Computed values

Calculations on a boron substitutional on silicon neighboring a gallium substitutional on silicon (BSi–GaSi) in alpha-quartz SiO2 in P3221 (charge -1, spin 1/2, about C1 symmetry, nucleus: O with 1 B at 1.53 Å and 1 Ga at 1.91 Å, with the most spin) with r2SCAN on HSE06 geometries (remark: in a test radical the isotropic part was over 25% off the all-electron value) yield a ¹⁷O isotropic hyperfine coupling constant of -100 MHz and an A_dip(¹⁷O) (A∥ = A_iso + 2A_dip) of -123 MHz.
With PBEsol on HSE06 geometries, we obtain for C on O's site next to N on O's site in monoclinic HfO2 in P21/c (charge +2, spin 1/2, on the O site with 3 Hf at a mean 2.08 Å and the O site with 3 Hf at a mean 2.08 Å, about C1 symmetry, nucleus: O with 4 Hf at 2.07 to 2.31 Å, 4.05 Å from the atom with the most spin) a ¹⁷O isotropic hyperfine coupling constant of -6.00 MHz, an A_dip(¹⁷O) (A∥ = A_iso + 2A_dip) of -2.68 MHz, a ¹⁷O quadrupole coupling constant of 0.72 MHz and an integrated spin magnetization in the atom's Voronoi volume of 0.020 electrons.
Calculations on a silicon substitutional on aluminum neighboring an oxygen vacancy (SiAl–VO) in alpha-Al2O3 in R-3c (charge -2, spin 1/2, about C1 symmetry, nucleus: O with 3 Al at 1.78 to 1.85 Å, 2.37 Å from the atom with the most spin) with r2SCAN on HSE06 geometries (remark: in a test radical the isotropic part was over 25% off the all-electron value) yield a ¹⁷O isotropic hyperfine coupling constant of -86.9 MHz and an A_dip(¹⁷O) (A∥ = A_iso + 2A_dip) of -11.0 MHz.
Calculations on fluorine at an interstitial site neighboring hydrogen at an interstitial site (F_i–H_i) in InGaZnO4 (indium gallium zinc oxide) in P2/m (Ga and Zn ordered in rows, charge +1, spin 1/2, about C1 symmetry, nucleus: O with 2 Ga at 1.81 to 2.07 Å and 1 Zn at 2.02 Å, 2.25 Å from the atom with the most spin) with r2SCAN on HSE06 geometries (remark: a lower, rearranged state exists; in a test radical the isotropic part was over 25% off the all-electron value) yield a ¹⁷O isotropic hyperfine coupling constant of -57.1 MHz and an A_dip(¹⁷O) (A∥ = A_iso + 2A_dip) of -59.0 MHz.